DFT results

a free-standing (010) film of 8 cation layers cut from polar orthorhombic (Pca21) Hf0.5Zr0.5O2, polar axis c, Hf and Zr in alternate planes, with 2 H2O taken up on each face per 27 Å² cell; one-shot HSE06 on r²SCAN+rVV10 orbitals and geometries (remark: not checked against measurements; sensitive to the arrangement of H); Δ(E_vac − E_VBM) relative to the bare film (bulk VBM, mean of the two faces) -0.69 eV
free-standing ZrO2 slab (parent phase: monoclinic P21/c, orientation: (001), cation layers: 6), 1 HF adsorbed on each surface per 27 Å² cell; one-shot HSE06 on r²SCAN+rVV10 orbitals and geometries (remark: not checked against measurements; sensitive to the arrangement of H); Δ(E_vac − E_VBM) relative to the bare film (bulk VBM, mean of the two faces) 0.18 eV
isolated ZnO(10-10) slab of 6 cation planes built from the P6_3mc wurtzite phase, 2×1 surface unit cell, area 34 Å², H2O adsorbed on both sides, 5 on each; one-shot HSE06 on r²SCAN+rVV10 orbitals and geometries (remark: not checked against measurements; some molecules are loosely bound and turn easily; sensitive to the arrangement of H); Δ(E_vac − E_VBM) relative to the bare film (bulk VBM, mean of the two faces) 0.07 eV
freestanding HfO2 membrane with (110) faces and 2 cation layers, derived from the tetragonal P42/nmc polymorph, indexed with a = 3.6 Å, b = 3.6 Å, c = 5.2 Å, coverage of 2 H2O per 26 Å² on each surface; HSE06 on r²SCAN+rVV10 geometries (remark: not checked against measurements; the bare film was held to its symmetry; sensitive to the arrangement of H); Δ(E_vac − E_VBM) relative to the bare film (bulk VBM, mean of the two faces) -1.91 eV
free-standing (11-20)-cut membrane of corundum-structured Al2O3 (R-3c) comprising 6 cationic layers, indexed with a = 4.8 Å, b = 4.8 Å, c = 13.0 Å, coverage of 2 HF per 36 Å² on each surface; one-shot HSE06 on r²SCAN+rVV10 orbitals and geometries (remark: not checked against measurements; sensitive to the arrangement of H); Δ(E_vac − E_VBM) relative to the bare film (bulk VBM, mean of the two faces) -0.76 eV
isolated GaN(11-20) slab of 10 cation planes built from the P6_3mc wurtzite phase, 3 HF adsorbed on each surface per 29 Å² cell; one-shot HSE06 on r²SCAN+rVV10 orbitals and geometries (remark: not checked against measurements; some molecules are loosely bound and turn easily; sensitive to the arrangement of H); Δ(E_vac − E_VBM) relative to the bare film (bulk VBM, mean of the two faces) 1.06 eV
free-standing (11-20)-cut membrane of corundum-structured Ga2O3 (R-3c) comprising 6 cationic layers, indexed with a = 5.0 Å, b = 5.0 Å, c = 13.4 Å, coverage of 4 H2O per 39 Å² on each surface; one-shot HSE06 on r²SCAN+rVV10 orbitals and geometries (remark: not checked against measurements; some molecules are loosely bound and turn easily; sensitive to the arrangement of H); Δ(E_vac − E_VBM) relative to the bare film (bulk VBM, mean of the two faces) -1.04 eV
a free-standing (100) film of 6 cation layers cut from rutile (P42/mnm) TiO2, 2×2 cell, with 1 NH3 taken up on each face per 54 Å² cell; one-shot HSE06 on r²SCAN+rVV10 orbitals and geometries (remark: not checked against measurements; sensitive to the arrangement of H); Δ(E_vac − E_VBM) relative to the bare film (bulk VBM, mean of the two faces) -1.21 eV